First-principles data

We ran LDA on lanthanum-doped TiO2 anatase (2 La in place of titanium and 1 vacant oxygen site in 24 formula units) (stress-free Pmm2 phase, lowest-energy configuration sampled, parent anatase axes ordered a ≤ b) (remark: the same calculation in r2SCAN+rVV10 missed its lab check; the anatase cell is partly reconstructed; the cell is polar, so this may be a frozen ferroelectric's response) and found that its soft-mode share of the ionic permittivity along a is 0.24 and its soft-mode share of the ionic permittivity along c is 0.29.